gaseous Zr(OiPr)4, name: tetraisopropoxozirconium by binary-encounter-Bethe (BEB) theory on Hartree-Fock orbitals with an ωB97M-V threshold (remark: not checked against measurements; Hartree-Fock's electronic state may differ from DFT's) -> σ_ion (total, electron impact, 70 eV) 41.2 Å², σ_ion (total, electron impact, 100 eV) 40.9 Å², σ_ion (total, electron impact, 200 eV) 33.3 Å², σ_ion (total, electron impact, 500 eV) 19.9 Å², σ_ion (total, electron impact, 1000 eV) 12.1 Å²
gaseous ZnMe2(py), name: dimethyl(pyridine)zinc by binary-encounter-Bethe (BEB) theory on Hartree-Fock orbitals with an ωB97M-V threshold (remark: not checked against measurements) -> σ_ion (total, electron impact, 70 eV) 20.7 Å², σ_ion (total, electron impact, 100 eV) 20.3 Å², σ_ion (total, electron impact, 200 eV) 16.5 Å², σ_ion (total, electron impact, 500 eV) 10.1 Å², σ_ion (total, electron impact, 1000 eV) 6.24 Å²
gaseous Ru(allyl)Br(CO)3, name: (allyl)bromotricarbonylruthenium by binary-encounter-Bethe (BEB) theory on Hartree-Fock orbitals with an ωB97M-V threshold (remark: not checked against measurements; Hartree-Fock's electronic state may differ from DFT's) -> σ_ion (total, electron impact, 70 eV) 22.8 Å², σ_ion (total, electron impact, 100 eV) 22.6 Å², σ_ion (total, electron impact, 200 eV) 18.5 Å², σ_ion (total, electron impact, 500 eV) 11.2 Å², σ_ion (total, electron impact, 1000 eV) 6.86 Å²
gaseous Mo(NtBu)2Br2, name: dibromobis(tert-butylimido)molybdenum by binary-encounter-Bethe (BEB) theory on Hartree-Fock orbitals with an ωB97M-V threshold (remark: not checked against measurements; Hartree-Fock's electronic state may differ from DFT's) -> σ_ion (total, electron impact, 70 eV) 35.7 Å², σ_ion (total, electron impact, 100 eV) 34.7 Å², σ_ion (total, electron impact, 200 eV) 27.5 Å², σ_ion (total, electron impact, 500 eV) 16.1 Å², σ_ion (total, electron impact, 1000 eV) 9.71 Å²
gaseous GeCl2(OMe), name: dichloro(methoxo)germanium by binary-encounter-Bethe (BEB) theory on Hartree-Fock orbitals with an ωB97M-V threshold (remark: not checked against measurements) -> σ_ion (total, electron impact, 70 eV) 12.9 Å², σ_ion (total, electron impact, 100 eV) 12.6 Å², σ_ion (total, electron impact, 200 eV) 9.96 Å², σ_ion (total, electron impact, 500 eV) 5.82 Å², σ_ion (total, electron impact, 1000 eV) 3.52 Å²
gaseous BMe3(NMe3), name: trimethyl(trimethylamine)boron by binary-encounter-Bethe (BEB) theory on Hartree-Fock orbitals with an ωB97M-V threshold (remark: not checked against measurements) -> σ_ion (total, electron impact, 70 eV) 21.8 Å², σ_ion (total, electron impact, 100 eV) 21.2 Å², σ_ion (total, electron impact, 200 eV) 16.7 Å², σ_ion (total, electron impact, 500 eV) 9.74 Å², σ_ion (total, electron impact, 1000 eV) 5.89 Å²
gaseous Ga(OH)2, name: dihydroxogallium by binary-encounter-Bethe (BEB) theory on Hartree-Fock orbitals with an ωB97M-V threshold (remark: not checked against measurements) -> σ_ion (total, electron impact, 70 eV) 6.21 Å², σ_ion (total, electron impact, 100 eV) 6.35 Å², σ_ion (total, electron impact, 200 eV) 5.52 Å², σ_ion (total, electron impact, 500 eV) 3.60 Å², σ_ion (total, electron impact, 1000 eV) 2.31 Å²
gaseous RhCl(PF3)2, name: chlorobis(trifluorophosphine)rhodium by binary-encounter-Bethe (BEB) theory on Hartree-Fock orbitals with an ωB97M-V threshold (remark: not checked against measurements; Hartree-Fock's electronic state may differ from DFT's) -> σ_ion (total, electron impact, 70 eV) 16.7 Å², σ_ion (total, electron impact, 100 eV) 17.4 Å², σ_ion (total, electron impact, 200 eV) 15.3 Å², σ_ion (total, electron impact, 500 eV) 9.79 Å², σ_ion (total, electron impact, 1000 eV) 6.16 Å²
gaseous SnH(NH2), name: amidohydridotin by binary-encounter-Bethe (BEB) theory on Hartree-Fock orbitals with an ωB97M-V threshold (remark: not checked against measurements) -> σ_ion (total, electron impact, 70 eV) 7.38 Å², σ_ion (total, electron impact, 100 eV) 6.86 Å², σ_ion (total, electron impact, 200 eV) 5.11 Å², σ_ion (total, electron impact, 500 eV) 2.87 Å², σ_ion (total, electron impact, 1000 eV) 1.71 Å²
gaseous SiH2F(NsBu2), name: (di-sec-butylamino)fluorosilane by binary-encounter-Bethe (BEB) theory on Hartree-Fock orbitals with an ωB97M-V threshold (remark: not checked against measurements) -> σ_ion (total, electron impact, 70 eV) 26.5 Å², σ_ion (total, electron impact, 100 eV) 26.1 Å², σ_ion (total, electron impact, 200 eV) 21.0 Å², σ_ion (total, electron impact, 500 eV) 12.4 Å², σ_ion (total, electron impact, 1000 eV) 7.55 Å²
gaseous BH, name: boron monohydride by binary-encounter-Bethe (BEB) theory on Hartree-Fock orbitals with an ωB97M-V threshold (remark: not checked against measurements) -> σ_ion (total, electron impact, 70 eV) 2.84 Å², σ_ion (total, electron impact, 100 eV) 2.62 Å², σ_ion (total, electron impact, 200 eV) 1.93 Å², σ_ion (total, electron impact, 500 eV) 1.07 Å², σ_ion (total, electron impact, 1000 eV) 0.636 Å²
gaseous AlMe3(PMe3), name: trimethyl(trimethylphosphine)aluminium by binary-encounter-Bethe (BEB) theory on Hartree-Fock orbitals with an ωB97M-V threshold (remark: not checked against measurements) -> σ_ion (total, electron impact, 70 eV) 24.8 Å², σ_ion (total, electron impact, 100 eV) 23.7 Å², σ_ion (total, electron impact, 200 eV) 18.3 Å², σ_ion (total, electron impact, 500 eV) 10.5 Å², σ_ion (total, electron impact, 1000 eV) 6.27 Å²